Q: What does DFT (r2SCAN) give for tetragonal AuO in I4₁/a?
A: The mean Bader charge (Au) is 0.86 e and the mean Bader charge (O) is -0.86 e.

Q: What does r2SCAN+rVV10 give for rhombohedral Th₂RuSe in R3̄m?
A: The interband ε2 (0.5 eV) is 46, the interband ε2 (0.75 eV) is 27, the interband ε2 (1 eV) is 16, the interband ε2 (1.25 eV) is 18, the interband ε2 (1.5 eV) is 12 and the interband ε2 (2 eV) is 18.

Task: estimate the DFT (r2SCAN) result for tetragonal EuPd₂Si₂ in I4/mmm.
Answer: log moment slope with log volume 0.08 and hydrostatic bulk modulus 114 GPa

Task: estimate the r2SCAN+rVV10 shifted to the HSE06 gap result for trigonal FrAg₃S₂ in P3̄m1.
Answer: refractive index at long wavelengths 2.22, electronic permittivity 4.91, refractive index at 589 nm 2.36, birefringence at long wavelengths 0.115, birefringence at 589 nm 0.176 and Abbe number 11

Q: What does r2SCAN+rVV10 give for C6H18FeHgN4S5Sb2 in P-1?
A: The electrons per atom (filled shells, Fe 3d) is 6.3, the band centre from the valence band top (filled shells, Fe 3d) is -2.96 eV, the electrons per atom (filled shells, Sb 5s) is 1.8, the band centre from the valence band top (filled shells, Sb 5s) is -9.24 eV, the electrons per atom (filled shells, Sb 5p) is 2.1 and the band centre from the valence band top (filled shells, Sb 5p) is -3.97 eV.

Q: What does DFT (r2SCAN) give for orthorhombic V₃GeN in Cmcm?
A: The unscreened plasma energy of free electrons is 3.51 eV, the least unscreened plasma energy over polarisations is 3.35 eV, the lowest plasmon is 20.09 eV, the plasmonic quality −ε1/ε2 at 633 nm is 0.20, the sunlight absorbed by an opaque piece is 40 % and the daylight through a 10 nm film is 22 %.

Task: estimate the r2SCAN+rVV10 result for CsMgPdCl6 in C2.
Answer: volume 30.0 Å³ per atom

Task: estimate the DFT (r2SCAN) result for Y4SeS3 in P63/mmc.
Answer: volume 21.9 Å³ per atom